Calculations on CaAuCuGe2(100) surface in #119 (thickness t = 6.3 Å) with r2SCAN+SOC yield a DOS near EF (about ±0.2 eV) of 0.358 states/eV per atom.

With rev-vdW-DF2, we obtain for Nb2MoZn(110) surface in #123 (thickness t = 6.9 Å) a DOS near EF (about ±0.2 eV) of 1.008 states/eV per atom.

Calculations on Ni8N in Fm-3m with DFT-r2SCAN yield a DOS near EF (about ±0.2 eV) of 1.157 states/eV per atom, a spin polarization P close to the Fermi level of -50.01 % and a largest local spin magnetic moment μ_spin of 0.829 μB.

With r2SCAN+rVV10, we obtain for a two-dimensional (2D) nanosheet of NbNi2Te2Se in #11 (1L) a DOS near EF (about ±0.2 eV) of 0.414 states/eV per atom.

Calculations on SrCa2Ir(001) surface in #63 (thickness t = 4.6 Å) with DFT-PBEsol yield a DOS near EF (about ±0.2 eV) of 0.568 states/eV per atom.

With r2SCAN+SOC, we obtain for PdAuSb2(10-10) surface in #164 (thickness t = 3.7 Å) a DOS near EF (about ±0.2 eV) of 0.215 states/eV per atom.

Calculations on gold(0001) surface in #166 (thickness t = 7.1 Å) with DFT-r2SCAN yield a DOS near EF (about ±0.2 eV) of 0.298 states/eV per atom.

With DFT-PBEsol, we obtain for a slab cut parallel to the (100) plane of RuRh4Pt4 (~8 Å thick, indexed on the ordered crystal's axes, outermost Pt replaced by Ni) a DOS near EF (about ±0.2 eV) of 1.629 states/eV per atom.

With r2SCAN+D3(BJ), we obtain for VSnS2Se2 in #10 a DOS near EF (about ±0.2 eV) of 0.522 states/eV per atom, a spin polarization P close to the Fermi level of 68.39 % and a largest local spin magnetic moment μ_spin of 1.302 μB.

Calculations on Nb4NiInC2(11-20) surface in #187 (thickness t = 7.8 Å) with SG4 yield a DOS near EF (about ±0.2 eV) of 0.565 states/eV per atom.

Calculations on La3GeN(100) surface in #127 (thickness t = 3.5 Å) with r2SCAN+rVV10+SOC yield a DOS near EF (about ±0.2 eV) of 1.455 states/eV per atom.

Calculations on MoPd3 in #166 with DFT-r2SCAN yield a DOS near EF (about ±0.2 eV) of 0.982 states/eV per atom and a Fermi-surface average of vF of 4.079 10⁵ m/s.

With r2SCAN+SOC, we obtain for RhPd5 in #123 a DOS near EF (about ±0.2 eV) of 1.839 states/eV per atom.

With HISS, we obtain for the (001) surface of Nb6Mo5Mn in Immm (6.7 Å film) a DOS near EF (about ±0.2 eV) of 0.806 states/eV per atom.

With DFT-HSE06, we obtain for NbSiC2(100) surface in #31 (thickness t = 7.9 Å) a DOS near EF (about ±0.2 eV) of 0.223 states/eV per atom.

Calculations on HfTi2Si2(101) surface in #127 (thickness t = 10.5 Å) with DFT-PBEsol yield a DOS near EF (about ±0.2 eV) of 0.870 states/eV per atom.

Calculations on the (010) surface of Mg2Zn3Al2 in C2/m (10.2 Å film) with DFT-r2SCAN yield a DOS near EF (about ±0.2 eV) of 0.419 states/eV per atom.

With DFT-PBEsol, we obtain for LiErS2 in #166 (remark: doubtful: the run may have ended in a false, metastable or unconverged electronic or spin state) a DOS near EF (about ±0.2 eV) of 3.942 states/eV per atom, a Fermi-surface average of vF of 0.268 10⁵ m/s, a spin polarization P close to the Fermi level of -98.84 % and a largest local spin magnetic moment μ_spin of 2.674 μB.

Calculations on EuNiSi2 in #63 with DFT-r2SCAN (remark: not the ground state) yield a DOS near EF (about ±0.2 eV) of 1.114 states/eV per atom, a spin polarization P close to the Fermi level of 64.08 % and a largest local spin magnetic moment μ_spin of 6.684 μB.

Calculations on Mg4Pd2GaAl(11-20) surface in #187 (thickness t = 8.8 Å) with DFT-HSE06 (remark: doubtful) yield a DOS near EF (about ±0.2 eV) of 0.471 states/eV per atom.

Calculations on Rh2AgZn3(110) surface in #123 (thickness t = 8.6 Å) with HISS yield a DOS near EF (about ±0.2 eV) of 0.301 states/eV per atom.

Calculations on the (100) surface of Y5PdTe4 in I4/m (9.5 Å film) with r2SCAN+SOC (remark: doubtful) yield a DOS near EF (about ±0.2 eV) of 0.693 states/eV per atom.

Calculations on CeIr2Sn2 in #129 with DFT-r2SCAN yield a DOS near EF (about ±0.2 eV) of 1.121 states/eV per atom, a spin polarization P close to the Fermi level of 58.59 % and a largest local spin magnetic moment μ_spin of 0.865 μB.

Calculations on Ti4NbGe3(101) surface in #140 (thickness t = 9.0 Å) with DFT-PBEsol yield a DOS near EF (about ±0.2 eV) of 1.033 states/eV per atom.